Simulation summary

formula  functional  remark  work of separation [J/m²]
symmetric Σ57 (774) tilt boundary about [1-10] in bcc-Ta  PBEsol  not checked against measurements  4.37
the Σ5 (210)[001] symmetric tilt grain boundary in fcc Cu  PBEsol  not checked against measurements  3.00
the Σ99 (771)[1-10] symmetric tilt grain boundary in diamond-cubic Ge  HSE06  not checked against measurements; a lower structure may exist; may depend on the cell's size  2.03
symmetric Σ13 (431) [-111] tilt boundary in BCC iron  r2SCAN  not checked against measurements; r2SCAN probably overstates its magnetism  3.92
Σ13 (31-40) twin boundary in WC-type MoP  PBEsol  not checked against measurements  4.06
Σ51 (117)[1-10] symmetric tilt grain boundary in bcc Mo  RPBE  not checked against measurements  4.08
Σ7 (321)[-111] symmetric tilt grain boundary in fcc Ag  RPBE  not checked against measurements  0.93
fcc iridium bicrystal with a Σ3 [1-10] asymmetric tilt boundary joining (552) and (112) planes  PBEsol  not checked against measurements  5.52